Calculated properties

According to r²SCAN+D4, CO2 in Pbcn has a calculated bandgap of 7.34 eV.
At the DFT (r2SCAN) level, Cd2Zn3S3Se2 in R3m (uniaxially strained by +1.6% along [0001]) shows a calculated bandgap of 1.66 eV.
According to hybrid DFT (HSE06), HfZrMo4O16 in Pm (+0.8% (001) biaxial strain) has a calculated bandgap of 4.67 eV.
At the hybrid DFT (HSE06) level, Cs4Ag2PBi in Amm2 shows a calculated bandgap of 1.50 eV.
At the HSE06+D3(BJ) level, 1T-HfTe2 in P-3m1 (uniaxially strained by +1.6% along [11-20]) shows a calculated bandgap of 0.00 eV.
At the mBEEF level, VSi4 in Im-3m shows a calculated bandgap of 0.00 eV.
At the hybrid DFT (HSE06) level, UBiTe in P4/nmm (biaxially strained by +3% in the (001) plane, cell otherwise fixed) shows a calculated bandgap of 0.00 eV.
At the hybrid DFT (HSE06) level, NiPd2Fe in P4/mmm shows a calculated bandgap of 0.00 eV.
At the HSE06@PBE level, a sheet of SnS2 (strained +2.4% along both in-plane axes) shows a calculated bandgap of 2.47 eV.
According to DFT (r2SCAN), BaLaO6I in P312 (on the lattice of BaLuO6I) has a calculated bandgap of 3.11 eV.
At the DFT (r2SCAN) level, LaNiGeN in P4/nmm shows a calculated bandgap of 0.00 eV.
At the DD-r²SCANH level, Ba4PBiS in I4mm (at 1 gigapascals) shows a calculated bandgap of 1.17 eV.